ZrLu2Mg2 in #139 was studied in PET-OMAD-S (machine-learned potential), where its bulk modulus equals 47 GPa. HgCd3S2Se2 in #156 was studied in Stillinger-Weber (force field), where its bulk modulus equals 57 GPa. Within PET-OMAD-S (machine-learned potential), In2BaP2 in #166 is found to have a bulk modulus of 50 GPa. SnCu2Ni in #38 was studied in PET-OMat-S (machine-learned potential), where its bulk modulus equals 126 GPa. LuFClI in R3m was studied in HSE06+D3(BJ), where its bulk modulus equals 37 GPa. LaCo2PtAl2 in Cccm was studied in DFT (PBEsol), where its bulk modulus equals 142 GPa. Within DFT (PBEsol), WSr2CO6 in #2 is found to have a bulk modulus of 136 GPa. Within PET-OMat-S (machine-learned potential), AlNb4GeC2 in #187 is found to have a bulk modulus of 180 GPa. Within HSE06 hybrid DFT, IrCo2Si3 in #123 is found to have a bulk modulus of 266 GPa. MoCaB4 in #191 was studied in HSE06 hybrid DFT, where its bulk modulus equals 206 GPa. Within MACE-MPA-0 (machine-learned potential), Zn2TeSe in Cm (remark: doubtful: this method may have relaxed the cell to another structure than the given one) is found to have a bulk modulus of 21 GPa. Within DFT-LDA, Tl2Ga2S3Te in P3m1 is found to have a bulk modulus of 32 GPa. AlPdMo3Ti3 in #146 was studied in DFT (PBEsol), where its bulk modulus equals 190 GPa. AlGaS2Se in #8 was studied in HSE06 hybrid DFT, where its bulk modulus equals 31 GPa. Within DFT (PBEsol), ZnSe in P63/mmc is found to have a bulk modulus of 83 GPa. As measured, ZnSe (F-43m) has a bulk modulus of 59 GPa (polycrystal, 298 K). AlGa2P2As in #156 was studied in PBEsol+D3(BJ), where its bulk modulus equals 86 GPa. HfTaNb7 in Cm was studied in DFT (PBEsol), where its bulk modulus equals 173 GPa. Within DFT (PBEsol), Sc2SbBi in #194 is found to have a bulk modulus of 68 GPa. Within SevenNet-0+D3(BJ) (machine-learned potential), Pb2GeSiO8 in #12 is found to have a bulk modulus of 188 GPa. Within SevenNet-0 (machine-learned potential), ScMnCo4 in F-43m is found to have a bulk modulus of 151 GPa. Within DFT (PBEsol), BaCaCu2P2 in P-3m1 is found to have a bulk modulus of 74 GPa. Within DFT (PBEsol), InAl2As2Bi in #6 is found to have a bulk modulus of 54 GPa. Cu2Ir in #189 was studied in MACE-MPA-0 (machine-learned potential), where its bulk modulus equals 181 GPa. Within SG4, Mg5BaP4 in #164 is found to have a bulk modulus of 60 GPa. Within DFT (PBEsol), BSiPN4 in R3 is found to have a bulk modulus of 213 GPa. Within DFT (PBEsol), SnNi2O4 in #227 (remark: not the ground state) is found to have a bulk modulus of 185 GPa. Within DFT (PBEsol), SnInAu in #129 is found to have a bulk modulus of 75 GPa. Within HSE06 hybrid DFT, NbRh3Al2 in P4/mmm is found to have a bulk modulus of 231 GPa. Within DFT (PBEsol), Cu2Ta2Si2AsP in #99 is found to have a bulk modulus of 169 GPa. BaCu2SnS3Se in P1 was studied in PET-MAD-S 1.6 (machine-learned potential), where its bulk modulus equals 38 GPa. Al5In3P6Sb2 in #160 was studied in DFT (PBEsol), where its bulk modulus equals 67 GPa. Within PET-OMAD-S (machine-learned potential), Pt2Ta in #71 is found to have a bulk modulus of 253 GPa.